Simulation summary

Q: What does DFT (LDA) give for GaN in the flat-layer P6_3/mmc-type hexagonal structure (planarity imposed), with Ca on 12.5% and Ge on 12.5% of cation sites (σ = 0, single SQS configuration, Ga36Ca6Ge6N48) (remark: not checked against measurements)?
A: The energy relative to the wurtzite phase is 380.2 meV per formula unit.